{"compound": "Si substituting for Co at the coincidence interface of B20 CoSi(001) with Ta-terminated WC-type TaN(0001)", "system": "one antisite atom per 1.54 nm², matched at 8:21 surface cells, rotated by 0°, TaN strained by -0.5% and -1.5%", "method": "r²SCAN", "remark": "this method missed its lab check; an idealized interface, with no sites tried inside the TaN; r2SCAN probably overstates its magnetism; the host has moments that may be an artifact; the interface was relaxed in a higher electronic state; the conductor would break within itself first", "work-of-separation change per antisite atom, Rice–Wang, TaN fracture surface (embrittling if negative) [eV]": -1.00}